Computed values

formula & system & functional & remark & net growth per cycle of copper at a deposition temperature of 400 °C [atoms/nm²] \\
\hline
thermal ALD of Cu on Cu(111) from [CuCl]3, then Al(CH3)3 & doses: 10 Pa for 2 s then 100 Pa for 10 s, with 5 s purges & a mean-field microkinetic model on rev-vdW-DF2 (worse than guessing on published processes) & this model missed its lab check; growth may be false or begin too cold, as the functionals may put it too far downhill; saturation is unsure, as dense layers rebuild the surface; growth, with solid C favoured; the co-reactant alone keeps depositing its own metal & 12 \\